Simulation summary

Mn3RhTe8 (R-3m, no. 166); r²SCAN+rVV10; N(E) within ~0.4 eV of EF 0.395 states/eV per atom; spin polarization P close to the Fermi level 40.55 %; maximum atom-resolved spin moment 3.616 μ_B
CrLiCs2Br6 (P-3m1, no. 164); HSE12s; calculated electronic band gap 3.14 eV
ordered MoS1.5Te0.5 (Pmm2, no. 25), Fe_{Mo} (site 4 of 4), 1 of 8 replaced; PBEsol+SOC; maximum atom-resolved spin moment 1.926 μ_B; magnitude of the largest atomic orbital magnetic moment 0.013 μ_B
Al2CuO4 (I41/amd, no. 141), Se_{Cu}, 1 of 4 replaced; HSE06 hybrid DFT; N(E) within ~0.4 eV of EF 0.118 states/eV per atom; spin polarization P close to the Fermi level -82.87 %; total spin moment per cell 1.009 μ_B; maximum atom-resolved spin moment 0.380 μ_B
BiYO3(0001) slab (R-3, no. 148), 9.8 Å thick; r2SCAN meta-GGA; electron affinity 3.31 eV
CrIr (P4/mmm), (110) surface, 16.8 Å film; TASK (remark: doubtful: the run may have ended in a false, metastable or unconverged electronic or spin state); spin polarization P close to the Fermi level 44.97 %; maximum atom-resolved spin moment 3.722 μ_B
Sr2AsI(11-20) slab (R-3m, no. 166), 18.2 Å thick; r2SCAN meta-GGA; surface energy per unit area 0.68 J m⁻²
VMo2Se6 (Cm, no. 8), atomically thin sheet, thickness 1 layer; rVV10; cleaving energy 0.48 J m⁻²
InPO4(100) slab (I-4, no. 82), 5.2 Å thick; DFT (PBEsol); calculated smallest direct gap 3.139 eV
Ni4FeZr (F-43m, no. 216); r2SCAN meta-GGA; lattice constant a 6.700 angstrom; density 8.433 g/cm3; average nearest-neighbor distance 2.491 angstrom; average nearest-neighbor distance around Ni (CN = 6) 2.369 angstrom
Ca4Cu (Cc); SCAN+rVV10; N(E) within ~0.4 eV of EF 0.891 states/eV per atom
SnNi2Sc5 (Fmmm, no. 69); DFT-LDA; N(E) within ~0.4 eV of EF 1.218 states/eV per atom
ordered Pt2AgSe3.5S0.5 (C2, no. 5), near pair; r2SCAN meta-GGA; N(E) within ~0.4 eV of EF 0.466 states/eV per atom; E_int of the pair (< 0 for attraction) -0.026 eV
Zn4S3Te (P-4m2), neutral Te-on-S antisite (site 2 of 2), 32-atom cell; HSE06 hybrid DFT; calculated widest gap in the density of states around EF 2.172 eV; calculated energy of the lowest unoccupied state relative to the highest occupied state 2.172 eV
BiCuAuIn(11-20) slab (P3m1, no. 156), 4.3 Å thick; DFT (PBEsol) (remark: doubtful); N(E) within ~0.2 eV of EF 0.570 states/eV per atom
Nb2Cu3O8(001) slab (P-1, no. 2), 5.8 Å thick; DFT (PBEsol) (remark: not the ground state); N(E) within ~0.2 eV of EF 0.294 states/eV per atom; spin polarization P close to the Fermi level -94.10 %; maximum atom-resolved spin moment 0.381 μ_B